Calculated properties

| crystal | symmetry | system | theory | work function Φ [eV] |
|---|---|---|---|---|
| ZrTc2 | P63/mmc | (11-20) surface | DFT (r2SCAN) | 4.17 |